Simulation summary

Task: estimate the optB88-vdW//rev-vdW-DF2 result for the bond-breaking step O3* → O2* + O* on chlorine-precovered rhodium (111), 6.0 Cl nm⁻² (1.01 nm² cell) (remark: the same calculation in rev-vdW-DF2 missed its lab check on clean surfaces' barriers; an adsorbed state may be short-lived; it may split as it lands; the saddle has no imaginary mode on a rigid slab; the saddle is mainly another motion than the bond's breaking).
Answer: barrier height from the adsorbed reactant to the transition state 0.10 eV

Task: estimate the B3LYP-D4/C-PCM result for the second transition state in the aqueous cleavage of the Si-Si bond of Si(OH)3-SiH3 (a cluster model of silicon) by OH⁻ (2 further explicit waters, etchant at 1 mol/L, associative path; at this point: Si-Si breaks).
Answer: distance between the central Si and the leaving Si 2.964 angstrom and imaginary-mode frequency νi (magnitude) 148 cm⁻¹

Q: What does r²SCAN-D4//ωB97X-D3(BJ) give for the gas-phase dissociative ionization e⁻ + Ru(CO)3(NMe3) → Ru(CO)3⁺ + NMe3 + 2 e⁻ (remark: not checked against measurements)?
A: The reaction threshold energy from thermochemistry at 0 K is 9.34 eV.

Q: What does PBEsol ΔSCF on r²SCAN+rVV10 geometries give for a Cl atom (bonded to Si of the surface) of reacted BCl3 (split into CH3BCl2 (with CH3 from the slab, with no bond to the surface) and Cl (on Si)) on α-cristobalite SiO2(101) surface with 2.4 OSi(CH3)3 and 2.4 OH groups per nm² (coverage 0.61 per nm²) (remark: not checked against measurements; one of several forms of this termination; other products may be lower)?
A: The chemical shift ΔEb of the chlorine 2p3/2 binding energy relative to chlorine bonded to boron in BCl3 vapour is -2.48 eV.

Q: What does LAK on r²SCAN geometries give for an O atom (bonded to 3 Ga; 1.96 Å from the defect) at interstitial H (charge +1; as a hydroxyl; nearest metals Ga at 2.4 Å, Ga at 2.7 Å, In at 2.8 Å, Ga at 3.1 Å and Ga at 3.4 Å) in amorphous indium gallium zinc oxide with an atomic ratio of In:Ga:Zn = 3:2:1 (remark: such values missed their lab check; a learned potential made the glass)?
A: The ¹⁷O C_Q is 2.95 MHz.

Q: What does optB88-vdW//r²SCAN+rVV10 give for the reaction Ru(cymene)(chd) → C16H21Ru* + H* (by C-H scission; Ru(cymene)(chd) = (1,3-cyclohexadiene)(p-cymene)ruthenium) at a full inhibitor layer of acetic acid (bound by AcOH → C2H3O2* + ½ H2; 7.6 per nm²) on bare Ru(0001) slab (1.57 nm² cell) (remark: not checked against measurements; from a constrained structure, not a true saddle; the inhibitors move aside, over an unknown barrier)?
A: The apparent barrier (transition state vs. separated reactants) is 4.21 eV, the activation energy from the adsorbed state is 4.96 eV and the TS energy on the inhibited surface relative to that on the uninhibited surface, each at its best site is 5.96 eV.

Task: estimate the ωB97M-V//ωB97X-D3(BJ) result for the oxidative addition reaction Mo(C6H6)(CO)2 + NH3 → MoH(C6H6)(NH2)(CO)2 in the gas phase (remark: this method missed its lab check on activation energies).
Answer: enthalpy of the singlet transition state relative to the separated reactants at 298 K 43.0 kJ/mol

Task: estimate the dielectric-dependent r²SCAN hybrid on r²SCAN geometries result for F interstitial at the c-type screw TD in GaN (gallium(III) nitride) (space group P63mc, hexagonal) (Burgers vector [0001], line along [0001], lowest core structure found, one defect per 10.4 Å of line) (remark: the same calculation in r2SCAN missed its lab check in Si; the core shifts or is rebuilt, so it depends on the defects' spacing).
Answer: defect–dislocation interaction energy at EF = Eg/2 above the VBM, attraction counted as positive, charge +1 at the core and -1 in bulk 2.98 eV

Task: estimate the r²SCAN+rVV10 result for O2 adsorbed on bare monoclinic ZrO2(-111) (coverage 0.75 per nm², intact).
Answer: substrate deformation energy E_def,sub 0.01 eV, deformation energy of the adsorbate 0.00 eV, ΔE_int of the deformed adsorbate and slab -0.29 eV, ΔEc,nl on adsorption (nonlocal dispersion term) -0.12 eV, change in zero-point energy upon adsorption 0.03 eV and maximum harmonic frequency of the adsorbate 1598 cm⁻¹

Q: What does HSE06 (partly with r²SCAN force constants) + T-matrix and Boltzmann transport give for Mn on C's site in 3C-SiC (space group F-43m) (charge +2, 3 unpaired electrons, Mn relaxed off the site, like an interstitial beside a vacancy, no free-carrier scattering, 1e20 defects/cm³) (remark: the same calculation in r2SCAN missed its lab check on dopants that give free carriers; leaves out scattering by the defect's spin or reorientation; may not be converged in the phonon mesh; from a small supercell, whose images affect the defect strongly)?
A: The lattice thermal conductivity κL at 300 K in the mass-only approximation for defect scattering is 289 W/(m·K).

Q: What does r²SCAN+rVV10 give for one Br atom on free-standing monolayer h-BN with a divacancy (remark: r2SCAN+rVV10 missed the one such barrier measured; bonds of the sheet break open)?
A: The E(TS) − E(sheet) − E(free atom) for passage through the sheet is -2.92 eV, the energy relative to ½ Br2 (at the transition state for passing through) is -1.76 eV and the energy relative to an adatom on the pristine sheet (at the transition state for passing through) is -2.39 eV.

Task: estimate the DFT (r2SCAN) result for Gd-substituted polar orthorhombic ZrO2 with Gd on 6.25% of cation sites and 1.56% of the O sites vacant to compensate it (stress-free, one quasi-random Zr30Gd2O63 cell, uniform polarization reversal with the polar and spacer layers swapping roles) (remark: the same calculation in r2SCAN+rVV10 missed its lab check; real films switch at far lower fields).
Answer: theoretical intrinsic coercivity from the steepest slope of the polarization-reversal path, forward 5.2 MV/cm and intrinsic switching field from the maximum slope of the energy path, backward 5.1 MV/cm